{"compound": "N(CH3)2 adsorbed on Mo(110) precovered with 10.7 O per nm²", "system": "1.12 nm² cell", "method": "rev-vdW-DF2", "remark": "the layer has a lower arrangement that the search missed", "net Bader charge of the adsorbate [e]": -0.33, "adsorption-induced work function shift Δφ [eV]": -0.61, "wavenumber of the stiffest harmonic adsorbate mode [cm⁻¹]": 3012}